DFT results

BaAg3Sb2 [C2/m] was studied in r2SCAN+rVV10, where its shear modulus of elasticity equals 17 GPa and its modulus of elasticity equals 47 GPa.
Within r2SCAN+rVV10, MgIn4Te4 [P-3m1] is found to have a shear modulus of elasticity of 22 GPa and a modulus of elasticity of 57 GPa.
Nb₅Ga₂C₄ (niobium gallium carbide) [P6₃/mmc] was studied in PBEsol, where its shear modulus of elasticity equals 117 GPa and its modulus of elasticity equals 296 GPa.
Nb₂VO₃ (niobium vanadium oxide) [P4/mmm] was studied in PBEsol, where its shear modulus of elasticity equals 153 GPa and its modulus of elasticity equals 384 GPa.
DyRuB2 [Pnma] was studied in PBEsol, where its shear modulus of elasticity equals 119 GPa and its modulus of elasticity equals 299 GPa.
Within r2SCAN, Nd₂Ni₂In intermetallic [I4₁/amd] is found to have a shear modulus of elasticity of 32 GPa and a modulus of elasticity of 84 GPa.
Within r2SCAN+rVV10, wurtzite AlP is found to have a shear modulus of elasticity of 50 GPa and a modulus of elasticity of 126 GPa.
Within r2SCAN+U, Mg₂NiO₃ (magnesium nickel oxide) [P6₃/mmc] is found to have a shear modulus of elasticity of 114 GPa and a modulus of elasticity of 282 GPa.
Within r2SCAN, CaSiN2 [Pbca] is found to have a shear modulus of elasticity of 88 GPa and a modulus of elasticity of 219 GPa.
SrLa₃Cu₂N₄ (strontium lanthanum copper nitride) [Amm2] was studied in r2SCAN, where its shear modulus of elasticity equals 55 GPa and its modulus of elasticity equals 140 GPa.
InMgSbTe [Pmn2₁] was studied in r2SCAN+rVV10, where its shear modulus of elasticity equals 17 GPa and its modulus of elasticity equals 44 GPa.
Within r2SCAN, tetragonal LaOF [P4/nmm] is found to have a shear modulus of elasticity of 52 GPa and a modulus of elasticity of 135 GPa.
Within r2SCAN+rVV10, Cs₂WO₄ (cesium tungsten oxide) [Pnma] is found to have a shear modulus of elasticity of 10 GPa and a modulus of elasticity of 27 GPa.
AlMoO₃ (aluminum molybdenum oxide) [R-3] was studied in r2SCAN+U, where its shear modulus of elasticity equals 111 GPa and its modulus of elasticity equals 287 GPa.
Within r2SCAN+rVV10, TlGeCl₃ [P2₁2₁2₁] is found to have a shear modulus of elasticity of 5 GPa and a modulus of elasticity of 14 GPa.
Within r2SCAN, Lu₁₀LiNa₄CsO₁₈ [C2/m] is found to have a shear modulus of elasticity of 30 GPa and a modulus of elasticity of 77 GPa.
Cr₁₇FeSi₃₆ (chromium iron silicide) [P4/mmm] was studied in r2SCAN, where its shear modulus of elasticity equals 180 GPa and its modulus of elasticity equals 421 GPa.
FeSi₆P₄ [P1] was studied in r2SCAN, where its shear modulus of elasticity equals 84 GPa and its modulus of elasticity equals 199 GPa.
Within r2SCAN+rVV10, YScRh₂Te₂ (yttrium scandium rhodium telluride) [I-42d] is found to have a shear modulus of elasticity of 52 GPa and a modulus of elasticity of 136 GPa.
AgAl₄ intermetallic [R-3m] was studied in r2SCAN, where its shear modulus of elasticity equals 43 GPa and its modulus of elasticity equals 112 GPa.
Within r2SCAN, Ga₂Hf₅N₃ (gallium hafnium nitride) [R-3m] is found to have a shear modulus of elasticity of 122 GPa and a modulus of elasticity of 300 GPa.
Within r2SCAN, K2NaTlSn2O6 [Cm] is found to have a shear modulus of elasticity of 38 GPa and a modulus of elasticity of 96 GPa.
Zn₅InTe₆ (zinc indium telluride) [R3m] was studied in r2SCAN, where its shear modulus of elasticity equals 22 GPa and its modulus of elasticity equals 58 GPa.
HfWC₂ (hafnium tungsten carbide) [I4₁/amd] was studied in r2SCAN, where its shear modulus of elasticity equals 199 GPa and its modulus of elasticity equals 492 GPa.
Within r2SCAN, cubic Laves phase Co₂Hf is found to have a shear modulus of elasticity of 90 GPa and a modulus of elasticity of 233 GPa.
Within r2SCAN, RhTc2O6 [P-31m] is found to have a shear modulus of elasticity of 66 GPa and a modulus of elasticity of 183 GPa.
ScFeSi₂ (scandium iron silicide) [Pbam] was studied in r2SCAN, where its shear modulus of elasticity equals 97 GPa and its modulus of elasticity equals 230 GPa.
TiV₂C₂ (titanium vanadium carbide) [R-3m] was studied in LDA, where its shear modulus of elasticity equals 109 GPa and its modulus of elasticity equals 285 GPa.
Within r2SCAN, ZrZnGa₂₂As₂₄ (zirconium zinc gallium arsenide) [Imm2] is found to have a shear modulus of elasticity of 42 GPa and a modulus of elasticity of 106 GPa.
VCuAgRbTe₄ [Ama2] was studied in r2SCAN, where its shear modulus of elasticity equals 6 GPa and its modulus of elasticity equals 17 GPa.
Ta₈KB₂Te₈ [Cm] was studied in r2SCAN, where its shear modulus of elasticity equals 12 GPa and its modulus of elasticity equals 30 GPa.
Within r2SCAN+rVV10, Bi₂Se₃ (bismuth selenide) [P2₁/m] is found to have a shear modulus of elasticity of 12 GPa and a modulus of elasticity of 31 GPa. Experiment gives Bi2Se3 (rhombohedral, R-3m) a Young's modulus of 58.6 GPa (298 K, 360 nm polycrystalline (001)-oriented film on sapphire, nanoindentation).